Simulation summary

formula	symmetry	case	functional	result	experiment
Ni3Si	Pm-3m	-	MACE-MPA-0 (machine-learned potential)	B0 210 GPa	-
Sn2InAg	P-6m2, No. 187	-2% axial strain in the [11-20] direction	r2SCAN	length of lattice vector a 4.499 Å; unit-cell parameter c 12.09 Å; density 7.340 g cm⁻³; mean nearest-neighbor separation 2.902 Å; shortest In–X distance (X in the first shell) 2.976 Å; longest In–X distance (X = first-shell neighbor) 3.341 Å	-
w-AlN	-	using the GaN cell parameters	LDA	theoretical minimum direct band gap 3.271 eV	unstrained AlN (wurtzite, P63mc): band gap = 6.2 eV (298 K)
Cu2Te	Fm-3m	at 9 GPa	PBE	volume 17.8 A^3/atom	-
Fe3YSr2O8	P4/mmm, No. 123	-	r2SCAN	net magnetization 0.00 μB per atom	-
MgCl2	P4_2/mnm, No. 136	-2% isotropic strain within the (001) plane	SCAN	effective mass of electrons 0.38 m_0	-
monoclinic ZrO2	P21/c	at 7.5 GPa	PW91	H − H(P42/nmc) -7.330 meV atom⁻¹	-
TlHF2	P4/mmm, No. 123	-	PET-MAD-S 1.6 (machine-learned potential)	Hill shear modulus 22.09 GPa; isotropic Young's modulus in the Voigt–Reuss–Hill (VRH) scheme 59.67 GPa; elastic constant C11 194.6 GPa; elastic constant C12 15.25 GPa; elastic constant C13 19.23 GPa; elastic constant C33 117.2 GPa	-